a photodiode's simulation (drift-diffusion, with HSE06's gap and AMSET on r2SCAN's bands) gives SrLa₂BeO₅ (Pna2₁) a photodiode cut-off frequency of 1.48 GHz, a bandwidth-efficiency product (BEP) of 1.48 GHz, a J_sat of 496.2 A/cm² and a quantum efficiency at a wavelength of 193 nm of 100 %.
r2SCAN+U, Reuss's bound at 300 K predicts that Nd2NiMnO6 (P21/c) has a KR (300 K, r2SCAN+U) of 167.7 GPa.
phonons alone in PBEsol, with the spins held in order, at 300 K predicts that Mn6Co5Ga (Cmmm) has a ρph(300 K) of 26.38 μΩ·cm.
DFT-r2SCAN gives Lu6Zn23 (Fm-3m) a volume per atom of 16.4 Å³/atom.
r2SCANh predicts that CsTiVF₆ (Imma) has a volume per atom of 16.3 Å³/atom.
DFT-HSE06 predicts that ScB₃O₆ (C2) has a volume per atom of 11.6 Å³/atom.
r2SCAN+rVV10 gives Ba2MnSe3 (Pnma) an enthalpy of formation of -1.94 eV/atom.
HSE06, with r2SCAN's spin-orbit correction predicts that InSb₃S₆ (P2₁/m) has a computed energy gap of the photodiode's absorbing layer of 1.05 eV.
DFT-HSE06 predicts that PrGaO₃ (praseodymium gallate) (R-3c) has a BTE-calculated κ_latt in the direction of easiest heat flow at 300 K (DFT-HSE06) of 2.90 W/mK.
DFT-r2SCAN gives a (010) slab of SrMg₃GeN₄ (Cm) an E_surf of 1.55 J/m^2.
r2SCAN+U predicts that a (11-23) slab of Ni₂FeSbO₆ (R3) (remark: may be polar) has an E_surf of 1.47 J/m^2.
r2SCAN+rVV10 gives Li₂ErCuBr₆ (C2) (remark: without LO-TO splitting) a top zone-centre optical mode of 274 cm⁻¹.
DFT-r2SCAN gives KNaNb2O6 (Pm) an enthalpy of formation of -2.75 eV/atom.
DFT-HSE06 gives wurtz-kesterite Ag₂ZnSiS₄ a computed bandgap of 2.96 eV. Experimentally, Ag2ZnSiS4 (Pc) has an optical gap of 3.28 eV.
DFT-r2SCAN predicts that Pt₂AgGa (P4/mmm) has an enthalpy of formation of -0.43 eV/atom.
r2SCANh predicts that CuCrSbO6 (P42nm) has a largest local moment of 1.68 μ_B, a saturation magnetization of 0.00 T and an energetic preference for ferromagnetism over the lowest-lying alternative ordering of -76 meV per magnetic atom.